Calculated properties

GGA-PBEsol gives Al3GaP2Bi2 in C2 a formation energy of -0.2 eV/atom.

In the lab, NaO4Cl (Cmcm) shows a formation enthalpy of -383.3 kJ/mol, or -0.6621 eV/atom (298 K). GGA-PBEsol predicts that NaO4Cl in I-42m has a formation energy of -0.7 eV/atom.

HSE gives TaNb2Au3 in P4/mmm a density of states within about 0.2 eV of the Fermi level of 0.547 states/eV per atom.

GGA-PBEsol predicts that Li2MgSnSe4 in P2/m (remark: without LO-TO splitting) has a highest zone-center phonon of 302 cm-1.

HISS predicts that MgZr3N in Pmmm (-3.6% axial strain in the [100] direction) (remark: without LO-TO splitting) has a highest zone-center phonon of 642 cm-1.

PET-OMat-S (machine-learned potential) predicts that HfTiMnAu in P4mm has an elastic constant C44 of 34.25 GPa, a Poisson's ratio (Hill average) of 0.374, a longitudinal speed of sound in a polycrystal of 4.089 km/s, a transverse speed of sound in a polycrystal of 1.835 km/s and an elastic Debye temperature of 242.7 K.

GW (G0W0@HSE06) predicts that Ca2HgZnSe4 in R3m has a theoretical band gap of 1.8 eV.

HSE predicts that Na3BiS4 in I-42m has a lowest optical phonon at the zone centre (negative if imaginary) of 66.92 cm⁻¹.

r2SCAN+SOC gives InAl3As2Sb2 in R3m (ε_biax = +3% in the (0001) plane) an energy relative to the unstrained cell of 18.96 meV/atom and a mean in-plane stress, positive in tension of 3.512 GPa.

r²SCAN predicts that YPdSn in P-62m has a volume of 22 Å³/atom.

PET-MAD-S 1.6 (machine-learned potential) gives Pb2SeTe in Pmm2 (+1.6% axial strain in the [010] direction) a volume of 33 Å³/atom.

GFN1-xTB (tight binding) predicts that Ga2Al2P3Sb in R3m (applied [0001]–[1-100] shear of +6.75%) has an energy relative to the unstrained cell of 9.376 meV/atom and a shear stress of 1.999 GPa.

PET-OMat-S (machine-learned potential) gives PdCu2 in C2/m (under 8 GPa pressure) a volume of 12 Å³/atom.

SevenNet-0 (machine-learned potential) predicts that Rh2NiAl3 in P4/mmm has a volume of 13 Å³/atom.

GGA-PBEsol predicts that HfTiNbN3 in I4mm (under 1.5 GPa pressure) (remark: without LO-TO splitting) has a highest zone-center phonon of 640 cm-1.

rVV10 predicts that GeSb2Te4 in R3m has a lowest optical phonon at the zone centre (negative if imaginary) of 31.87 cm⁻¹.